Calculations on the band of the rock of CH3 bonded to C (the 3rd highest in wavenumber of 3 such; one mode per cell) at the reacting site after the step O-H* + Mo(NtBu)2(NMe2)2 → O-Mo(NtBu)2(NMe2)* + HNMe2 on hydroxylated (101) face of α-cristobalite SiO<sub>2</sub> with 4.9 OH nm⁻² present as single silanols (1.6 nm² surface cell) with PBEsol (remark: not checked against measurements; the product may have lower forms; less sure, as it couples to atoms that were held) yield an infrared intensity (per cell, field normal to the surface) of 0.6 km/mol.